Simulation summary

[r2SCAN meta-GGA] Cu self-diffusion along the coincidence interface of Cu(111) with Ti-terminated TiN(111), 4:3 supercell match, relative rotation 30°, with the strain (-2.4% and -2.4%) applied to TiN (remark: this method missed its lab check; an idealized interface): Evf of Cu = 1.04 eV, SIA formation energy of Cu = 1.69 eV
[optB86b-vdW] heterobilayer with HfS₂ on top of polar CuBiP₂S₆, √3×√3 on 1×1 cells, relative rotation 30°, lattice mismatch taken up by the polar layer, on switching its dipole from away from HfS₂ to toward it (remark: not checked against measurements): area-normalized energy change = -1.05 meV/Å^2, change in the vacuum-to-vacuum electrostatic potential difference, Δ(φ_above − φ_below) = 0.605 V, change in valence band offset (HfS₂ VBM minus polar-layer VBM) = -0.311 eV, shift in mean atomic-site electrostatic potential of HfS₂ with respect to that of the polar layer = 0.340 V